First-principles data

| Compound | Space group | Case | Method | Remark | Result | experiment |
|---|---|---|---|---|---|---|
| Ag6ZnSi | Pmm2 | - | PBE+D3(BJ) | - | DOS within ~0.2 eV of EF 0.253 states/eV per atom | - |
| ordered Sn0.25Si0.25Ge0.5 | P63mc | biaxially strained by +1.6% in the (0001) plane | LDA | - | DOS within ~0.2 eV of EF 0.046 states/eV per atom | - |
| ordered Ba0.5Ca0.5WO4 | I-4 | biaxially strained by -0.5% in the (001) plane | GGA-PBEsol | - | ΔE vs. the undeformed cell 0.363 meV per atom; mean in-plane normal stress in the tension-positive convention -0.655 GPa | - |
| ordered Cd0.5Hg0.5S | R3m | biaxially strained by +1.2% in the (0001) plane | PBEsol+D3(BJ) | - | calculated band gap 0.0 eV | - |
| Zr3GeO8 | P-43m | - | HSE06@PBE | - | calculated band gap 6.1 eV | - |
| LiAgF4 | P21/c | uniaxial strain ε = +3% along [100] | PBE+D3(BJ) | doubtful | average electron effective mass 3.39 m0 | - |
| LiNbO2 | P63/mmc | +1% biaxial strain in the (0001) plane | GW (G0W0@PBE) | - | calculated minimum direct energy gap 2.304 eV | - |
| Sc2O3 | P-3m1 | - | PBE0 | - | calculated band gap 6.0 eV | Sc2O3 (Ia-3): band gap 5.7 eV |